KSePTe (Cc) | PBEsol | mean nearest-neighbour distance of Te 2.432 angstrom
CsSnTe2S (P1) | PBEsol | mean nearest-neighbour distance of Te 2.719 angstrom
orthorhombic LaGaTeSe (Pmc2₁) | HSE06 | mean nearest-neighbour distance of Te 2.894 angstrom
monoclinic BeMg₃TeS₃ (Cm) | r²SCAN | mean nearest-neighbour distance of Te 2.426 angstrom | mean nearest-neighbour distance of S 2.292 angstrom
triclinic Cu₂GaBTe₃Se (P1) | HSE06 | mean nearest-neighbour distance of Te 2.290 angstrom
triclinic Li₄Te₃S (P1) | r²SCAN | mean nearest-neighbour distance of Te 2.699 angstrom
Ag2AlBTe3Se (P1) | PBEsol | mean nearest-neighbour distance of Te 2.283 angstrom
orthorhombic Ag₂GeTe₂S (Cmc2₁) | r²SCAN | mean nearest-neighbour distance of Te 2.548 angstrom
monoclinic Ge₂Bi₂Te₃Se₃ (Cm) | r2SCAN+D3(BJ) | mean nearest-neighbour distance of Te 2.580 angstrom | mean nearest-neighbour distance of Se 2.380 angstrom
orthorhombic Mg₂SiTe₂Se₂ (Fmm2) | r²SCAN | mean nearest-neighbour distance of Te 2.506 angstrom
Cu2InBTeSe3 (P1) | HSE06 | mean nearest-neighbour distance of Te 2.284 angstrom
orthorhombic Bi₄Te₃S₃ (Pmn2₁) | r2SCAN+D3(BJ) | mean nearest-neighbour distance of Te 2.953 angstrom